First-principles data

| formula | symmetry | functional | result | experiment |
|---|---|---|---|---|
| wurtzite CdO | P63mc | PBEsol | ρ_calc 6.644 g cm⁻³; mean distance to the closest neighbouring atom 2.181 Å; a 3.621 Å; unit-cell edge length c 5.654 Å; mean distance between the cadmium site and the 4 closest atoms 2.187 Å | CdO (rock-salt, Fm-3m): density 8.15 g/cm³ |
| cubic strontium titanate | - | HSEsol | calculated minimum direct band gap 3.647 eV | smallest direct gap 3.75 eV (cubic perovskite, Γ-Γ) |